According to an optimally tuned hybrid with spin-orbit coupling, orthorhombic ZnSnN2 in Pna21 has a calculated band gap of 1.33 eV.

According to phonons alone in r2SCAN, at 300 K, rhombohedral As1 S1 Y2 in R-3m, rhombohedral has a mean free path of electrons at 300 K in r2SCAN, with any correction for spin-orbit coupling of 9.8 nm and a phonon-limited resistivity at 300 K in r2SCAN, with any correction for spin-orbit coupling of 17.63 μΩ cm.

According to r2SCAN+rVV10, for its lowest face, Hf3GaN in Cmcm has a surface energy of 2.12 J/m² and a work function of 4.06 eV.

According to DFT (r2SCAN), tetragonal K1 Nb4 O6 in P4/mmm, tetragonal has a density of 5.93 g/cm³, an energy above competing phases of 0 meV/atom, a cohesive energy of 6.45 eV/atom and a states at Fermi level of 0.26 per eV per atom.

At the G0W0@HSE06 with spin-orbit coupling level, rhombohedral Ge1 I2 Y2 in R-3m, rhombohedral shows an inversion energy by G0W0 (negative if inverted) of 1.25 eV and a margin of the class by G0W0 of 1.25 eV.

According to hybrid DFT (HSE06), orthorhombic Ca1 O6 U2 in Immm, orthorhombic has a calculated band gap of 2.56 eV.

According to hybrid DFT (HSE06), CaTeO4 in Pbcn has an energy of formation of -1.81 eV/atom.

According to DFT (r2SCAN), tetragonal Al4 C2 S1 Se1 in I-4, tetragonal has a calculated Kane energy of the transition across the least direct gap of 0.01 eV.

According to r2SCAN, with independent particles, rhombohedral Co3 Se8 in R-3, rhombohedral has a film's extinction coefficient k at 193 nm of 1.43 and a film's refractive index n at 193 nm of 1.49.

At the DFT (r2SCAN) level, a (10-10)-oriented surface of trigonal Mg2 Pd3 Sb1 in P-3m1, trigonal shows a surface energy of 1.04 J/m2.

According to DFT (r2SCAN), a (10-1)-oriented surface of monoclinic Cu2 Sc1 Se3 in C2/m, monoclinic has a work function of 5.35 eV.

According to DFT (r2SCAN), a (11-20)-oriented surface of rhombohedral ordered MgTe0.5Se0.5 in R3m, rhombohedral has an ionization energy of 5.97 eV.